Computed values

Formula & System & Functional & Remark & Transition-state energy (relative to the separated reactants) [eV] \\
\hline
Cl/Si(100)-(2×1) at one Cl per dimer atom & reaction Cl* + Si2H6 → SiH3* + SiH3Cl, 1.18 nm² cell & r²SCAN+rVV10 & this method missed its lab check on barriers; a higher saddle may lie on the way; the saddle covers only part of the step & 2.14 \\